Compound	Space group	System	Theory	DOS near E_F (about ±0.2 eV) [states/eV per atom]	Spin polarization P close to the Fermi level [%]	Maximum local spin moment [Bohr magnetons]	Elastic strain energy [meV per atom]	Mean in-plane normal stress in the tension-positive convention [GPa]
FeCoNi2	P4/mmm	+2% biaxial strain in the (001) plane, other dimensions held	HSE	0.331	-48.59	3.415	8.745	5.979